| formula | case | theory | remark | result |
|---|---|---|---|---|
| hydroxylated α-Al2O3(0001), with 15.3 bridging OH per nm² | C atom (in C6H16HfN2; bonded to 3 H and C; one of 2 alike) of the adsorbed product of the step O-H* + O-Hf(NEtMe)3* → (O)2Hf(NEtMe)2* + HNEtMe (earlier: Hf(NEtMe)4 binds at O-H and loses NEtMe as HNEtMe), coverage 0.73 per nm² | HSE06 ΔSCF on r2SCAN+rVV10 geometries | not checked against measurements; the product may have lower forms | C 1s BE shift referenced to C attached to 3 H and one C in TEMAHf vapor -1.20 eV |
| amorphous phase of In-Ga-Zn-O with 2:1:2 cation stoichiometry | Zn atom (bonded to 3 O; to 4 O without the defect; 2.55 Å from the defect) at an O vacancy holding one H (charge +1; as H on metal; the missing O was bonded to 2 In and 2 Zn; nearest metals In at 2.1 Å, In at 2.3 Å, Zn at 2.5 Å, Zn at 3.1 Å and In at 3.7 Å) | HSE06 on r2SCAN geometries | such values missed their lab check; a learned potential made the glass; the sign means little, as η is near 1 | electric quadrupole interaction constant C_Q(⁶⁷Zn) -45.6 MHz |
| regular O atom near the interface of amorphous Al₂O₃ on bixbyite In₂O₃(001) | 1.9 Å into the amorphous Al2O3 from interface 2, total charge +1, reaction: O-H → H on another O, sought towards the channel's middle | HSE06 + transition-state theory with a kT/h prefactor | one path at one site in one model; not checked against measurements | common logarithm of the forward rate coefficient in s⁻¹, with zero-point correction, at 125 °C 10.5; common logarithm of the forward rate coefficient in s⁻¹, with zero-point correction, at 400 °C 11.7; log10 of the backward rate constant in s⁻¹, including ZPE correction, at 125 °C 4.5; log10 of the backward rate constant in s⁻¹, including ZPE correction, at 400 °C 8.2 |
| Mg and Ta co-doped wurtzite AlN (8.33% and 4.17% of cation sites, respectively) | relaxed lattice parameters and positions (zero stress), one Al₄₂Mg₄Ta₂N₄₈ SQS, no configurational averaging | HSE06 hybrid DFT | not checked against measurements | a-axis length 3.143 Å; c-axis lattice parameter 4.995 Å |
| Σ5 (310)[001] symmetric tilt coincidence-site-lattice boundary in CsCl-type RuAl with Mn occupying the Al site | Γ = 1/0.84 atoms/nm² | r2SCAN meta-GGA | not checked against measurements; the host has moments that may be an artifact | ΔW_sep per solute atom (Rice-Wang), solute at the most stable site of either fracture surface, negative for embrittlement -0.02 eV; ΔW_sep per unit area with the solute on its preferred fracture surface, at the most stable site 0.00 J/m2; fracture-surface segregation energy, lowest over the sites of both surfaces, relative to substitutional solute in bulk RuAl (negative = attractive) -0.19 eV |
| solid Gd(C5H5)3 | molecules joined by long bonds, space group P21/c, 8 formula units per primitive cell, hypothetical packing copied from the Ho analogue | rev-vdW-DF2 | this method missed its lab check on differences between like compounds; this functional's sublimation energies depend on the pseudopotentials | static-lattice sublimation energy 139.7 kJ mol⁻¹; subl. enthalpy (298 K, ΔE_static − 2RT approximation) 134.8 kJ mol⁻¹; energy required to separate the crystal into isolated molecules frozen at their crystal geometry 164.2 kJ mol⁻¹; ΔE_intra (crystal conformation → relaxed gas-phase conformation) -24.4 kJ mol⁻¹ |
| m-HfO₂ | Si incorporated on the Hf sublattice (SiHf), neutral, Si relaxed off-center, directionally averaged | r2SCAN + T-matrix and Boltzmann transport | this method missed its lab check; the host's anharmonic force constants fit less well than usual | defect density threshold for 10% suppression of κph at T = 300 K 2.8e+19 cm^-3; defect density threshold for 50% suppression of κph at T = 300 K 4.1e+20 cm^-3 |
| amorphous SiO₂ with a methylated surface, used as a model of SiOCH, having 2.8 Si-CH₃ and 1.4 OH per square nanometer | H2 adsorbed on a full inhibitor layer of hexamethyldisilazane (bound by SiMe3(NHSiMe3) + H* → SiC3H9* + SiC3H11N; 0.7 per nm²), surface cell area 1.45 nm², p = 10 Pa | transition-state theory on r2SCAN+rVV10 | this method missed its lab check on layers' densities and losses; one patch of a glass that a learned potential made; the slab may have a lower form | log10(θ) at adsorption-desorption equilibrium for the intact molecule, 250 °C, reactions ignored -7.8 |
| gas-phase reaction WCl4 + NH3 → WCl3(NH2) + HCl | - | CCSD(T)//PBE0-D3(BJ) | not checked against measurements; the barrier from the reactants' complex may be much higher | single-step enthalpy barrier at 298 K from separated reactants 45.6 kJ mol⁻¹ |
| gas-phase reaction Zr(vinyl)(NMe2)3 → ZrH(NMe2)3 + C2H2 | - | PBE0-D3(BJ) | not checked against measurements; the saddle lies below the separated products | ΔH‡ (298 K), one step 191.7 kJ mol⁻¹; ΔS‡ (298 K, 1 bar), one step -9 J/(mol K) |
| the gas-phase dissociative electron attachment e⁻ + AuF3 → AuF2⁻ + F | - | PBE0-D3(BJ)//ωB97X-D3(BJ) | not checked against measurements | thermochemical threshold Eth(0 K) -2.38 eV |
| reaction Ti(cyclo[CCHCHCHCHCH])(C6H6)* → Ti(C6H6)* + cyclo[CCHCHCHCHCH]* on Si-terminated C54-TiSi2(111) | - | RPBE//rev-vdW-DF2 | the saddle has no imaginary mode on a rigid slab | reaction barrier measured from the adsorbed reactant 0.17 eV |